DFT results

crystal  symmetry  case  method  remark  result
Li4GeO4  Cmcm  N on O's site, site 8f at 0 0.2 0.51  r2SCAN with HSE06 band edges  -  donor level (+/0) above E_v 1.42 eV; donor level (+/0) below E_c 4.77 eV; acceptor level (0/−) above E_v 3.19 eV; acceptor level (0/−) below E_c 3.00 eV
orthorhombic UO₂Cl₂  Pnma, #62  U self-interstitial  r2SCAN with HSE06 band edges  further charges may be stable  transition level (4+/3+) above E_v 0.51 eV; transition level (4+/3+) below E_c 2.92 eV; triple donor level (3+/2+) above E_v 1.05 eV; triple donor level (3+/2+) below E_c 2.38 eV; double donor level (2+/+) above E_v 1.82 eV; double donor level (2+/+) below E_c 1.61 eV
MgZnSe2  R3m  Zn vacancy  HSE06  further charges may be stable  transition level (2+/0) above E_v 0.68 eV; transition level (2+/0) below E_c 2.09 eV; acceptor level (0/−) above E_v 1.04 eV; acceptor level (0/−) below E_c 1.73 eV; double acceptor level (−/2−) above E_v 1.13 eV; double acceptor level (−/2−) below E_c 1.63 eV
monoclinic RbBSe₃  P2₁/c, #14  F at the Se position, at (0.04, 0.69, 0.86) on a 4e lattice site  HSE06  further charges may be stable  transition level (+/−) above E_v 0.99 eV; transition level (+/−) below E_c 1.51 eV